Calculated properties

DFT (r2SCAN) gives Ru$_3$Ir$_2$ZnSi$_4$ (space group P4/mmm, #123) a calculated density of 11.23 g/cc, an energy above the convex hull of competing phases of 22 meV/atom, a cohesive energy per atom of 5.90 eV/atom and a DOS at E$_F$ of 0.25 per eV per atom.

DFT (r2SCAN) gives MgZn2F6 (space group P42/mnm) a calculated density of 4.39 g/cc, an energy above the convex hull of competing phases of 2 meV/atom and a cohesive energy per atom of 4.11 eV/atom.

r2SCAN+rVV10 predicts that Zn$_{11}$SnTe$_8$Se$_4$ (space group P1, #1) has a calculated density of 5.60 g/cc.

Measurements on Cr5Si3 (I4/mcm) find a density of 5.73 g/cm³ (X-ray). DFT (r2SCAN) predicts that W5Si3-type Cr$_5$Si$_3$ (spin-paired calculation) has a calculated density of 6.21 g/cc, a cohesive energy per atom of 4.06 eV/atom and a DOS at E$_F$ of 0.825 per eV per atom.

r2SCAN+rVV10 gives KAuF$_6$ (potassium hexafluoroaurate(V)) (space group R$\bar{3}$, #148) a calculated density of 5.23 g/cc, an energy above the convex hull of competing phases of -135 meV/atom and a cohesive energy per atom of 2.98 eV/atom.

DFT (r2SCAN) predicts that Hf$_3$Ru$_4$Si (space group P4/mmm, #123) has a calculated density of 12.76 g/cc, an energy above the convex hull of competing phases of 50 meV/atom, a cohesive energy per atom of 6.92 eV/atom and a DOS at E$_F$ of 0.07 per eV per atom.

DFT (r2SCAN) predicts that Ni$_9$Si (space group P$\bar{1}$, #2) has a calculated density of 8.82 g/cc, an energy above the convex hull of competing phases of 28 meV/atom, a cohesive energy per atom of 4.80 eV/atom and a DOS at E$_F$ of 1.09 per eV per atom.

DFT (r2SCAN) predicts that CuMgBeAlS4 (space group I-4) has a calculated density of 2.87 g/cc, an energy above the convex hull of competing phases of 28 meV/atom and a cohesive energy per atom of 4.28 eV/atom.

DFT (r2SCAN) gives Sb$_2$O(SO$_4$)(TeO$_3$) (space group P$\bar{1}$, #2) a calculated density of 4.78 g/cc, an energy above the convex hull of competing phases of -11 meV/atom and a cohesive energy per atom of 4.11 eV/atom.

As measured, GeAs (tetragonal high-pressure phase (distorted NaCl), quenched, I4mm) has a density of 6.1 g/cm³ (X-ray density). DFT (r2SCAN) gives GeAs (germanium monoarsenide) (space group Cmc2$_1$, #36) a calculated density of 4.67 g/cc and a cohesive energy per atom of 3.43 eV/atom.

DFT (r2SCAN) gives Lu$_2$Zn$_6$Th$_2$O$_6$S$_7$ (space group Amm2, #38) a calculated density of 6.18 g/cc, an energy above the convex hull of competing phases of 49 meV/atom and a cohesive energy per atom of 5.20 eV/atom.

DFT (LDA) predicts that TiAl2Ge (space group I-4m2) has a calculated density of 4.90 g/cc, an energy above the convex hull of competing phases of 11 meV/atom and a DOS at E$_F$ of 0.28 per eV per atom.